When Sc6GeTe3S2 (C2) is calculated with MS0 (remark: doubtful: it includes the strain energy of another functional's geometry), the ΔH_mix relative to Sc6GeS5 (C2/m) and Sc6GeTe5 (C2/m) is 50.16 meV per atom.